First-principles data

SevenNet-l3i5 (machine-learned potential) predicts that TaNbSi [Fmmm] has a shear modulus (Hill average) of 77.69 GPa, a Young's modulus (Hill average) of 206.6 GPa, a Poisson's ratio (Hill average) of 0.330, a longitudinal speed of sound in a polycrystal of 5.478 km/s, a transverse speed of sound in a polycrystal of 2.761 km/s and an elastic Debye temperature of 362.8 K.
PBEsol gives rhenium nitride (Re₃N) [No. 187] (remark: doubtful; without LO-TO splitting) a highest zone-center phonon frequency of 533 cm⁻¹.
PBEsol predicts that MgHgZnCdTe4 [Cm] (-2% biaxial strain in the (010) plane) has an energy relative to the unstrained cell of 5.072 meV/atom and a mean in-plane stress, positive in tension of -1.216 GPa.
LDA gives barium tantalum oxide (BaTa₂O₆) [No. 12] a formation energy of -3.31 eV per atom.
SCAN gives intermetallic HfAgGa₂ [No. 123] a formation energy of -0.35 eV per atom.
r2SCAN predicts that Sn2Si3C4Ge [R3m] (at 3 GPa) has a change in volume of -2.003 %.
AM05 predicts that Hf3SiC [Pm-3m] has a formation energy of -0.45 eV per atom.
HSE06 gives WMoGe₂Si₂ [No. 38] a computed band gap of 0.00 eV.
HSE06 gives Be₃Cu₅S₆Se₂ [No. 156] a lowest optical phonon at the zone centre (negative if imaginary) of 31.32 cm⁻¹.
r2SCAN gives intermetallic TaTi₂Mo₅ [No. 139] a density of 9.883 g/cm³, a mean distance to the nearest neighbour of 2.736 Å, a lattice constant a of 4.471 Å, a lattice constant c of 12.72 Å and a mean distance from the Ti site to its 8 nearest neighbours of 2.752 Å.
HSE06 gives wurtzite BN (shear strain of +1.5% between the [11-20] and [1-100] directions) a computed band gap of 6.46 eV. As measured, unstrained BN (h-BN, P63/mmc) has a band gap of 6.1 eV.
r2SCAN predicts that scandium indium aluminum nitride (Sc₂InAlN₄) [No. 156] (constrained to the Sc₂GaAlN₄ lattice) has a lowest optical phonon at the zone centre (negative if imaginary) of 77.14 cm⁻¹.
r²SCAN+rVV10 predicts that Re₃Se₄Te₂ [No. 164] has a volume of 21.5 Å³ per atom.
HSE06 gives intermetallic ReIn [No. 191] (constrained to the MnIn lattice) (remark: without LO-TO splitting) a highest zone-center phonon frequency of 185 cm⁻¹.
HSE06 gives calcium lead oxide (Ca₄PbO₅) [No. 79] (constrained to the Sr₄PbO₅ lattice) a computed smallest direct gap of 3.994 eV.
PET-OMAD-S+D3(BJ) (machine-learned potential) predicts that rutile SnO₂ [No. 136] (+2% biaxial strain parallel to (100)) has a lowest optical phonon at the zone centre (negative if imaginary) of 142.0 cm⁻¹.
revTPSS gives HfZn3 [Pm-3m] a formation energy of -0.21 eV per atom.
r2SCAN gives intermetallic Zr₂MoAu [No. 225] (constrained to the Ti₂MoAu lattice) a resistivity at 300 K of 14.9 μΩ cm.
PBEsol predicts that AgSbO₂ [No. 62] has a bulk modulus of 23 GPa.
MACE-MPA-0 (machine-learned potential) gives TlCdSbCl6 [P312] a shear modulus (Hill average) of 5.29 GPa, a Young's modulus (Hill average) of 14.15 GPa, an elastic constant C11 of 27.80 GPa, an elastic constant C12 of 15.28 GPa, an elastic constant C13 of 10.03 GPa and an elastic constant C33 of 15.02 GPa.
r²SCAN-L gives SrCaSi4 [P-3m1] a formation energy of -0.38 eV per atom.
PBEsol predicts that scandium zinc rhodium oxide (ScZnRhO₄) [No. 74] (+0.75% biaxial strain parallel to (100)) (remark: doubtful) has a mean electronic relative permittivity of 6.197 and a long-wavelength refractive index (mean over directions) of 2.489.
HSE06 gives intermetallic TaPt [No. 51] (under uniaxial strain of +1% in the [001] direction) a lowest optical phonon at the zone centre (negative if imaginary) of 48.83 cm⁻¹.
PET-MAD-S 1.6 (machine-learned potential) gives hafnium niobium nitride (HfNb₂N) [No. 129] (+3% biaxial strain parallel to (001)) (remark: without LO-TO splitting) a highest zone-center phonon frequency of 577 cm⁻¹.
PBEsol predicts that AgBiSeF2 [Cmcm] has a formation energy of -1.26 eV per atom.
SevenNet-l3i5 (machine-learned potential) predicts that TiMo₂SiC₄ [No. 156] (remark: doubtful: it relaxed to a cell whose proportions differ from the given one's by over 8%) has a shear modulus (Hill average) of 43.82 GPa, a Young's modulus (Hill average) of 123.3 GPa, an elastic constant C11 of 344.2 GPa, an elastic constant C12 of 301.8 GPa, an elastic constant C13 of 107.3 GPa and an elastic constant C33 of 319.4 GPa.
r2SCAN gives Zr₃Ti₃Ge₂As [No. 189] (-1% biaxial strain parallel to (0001)) a lowest optical phonon at the zone centre (negative if imaginary) of 142.4 cm⁻¹.
HSE06 predicts that Y2Sc3In2N7 [R3m] (-3% biaxial strain in the (0001) plane) has a lowest optical phonon at the zone centre (negative if imaginary) of 68.01 cm⁻¹.
PBEsol gives titanium iron nickel silicide (TiFeNiSi₂) [No. 119] a lowest optical phonon at the zone centre (negative if imaginary) of 168.7 cm⁻¹.
PET-OMat-S (machine-learned potential) gives Sr₂Zn₃NiSi₄N₂ [No. 21] a bulk modulus of 87 GPa.
Stillinger-Weber (force field) predicts that HgZn5S6 [P3m1] has a bulk modulus of 78 GPa.
PBEsol predicts that CsLi2LaI6 [R3] has a volume of 38.4 Å³ per atom.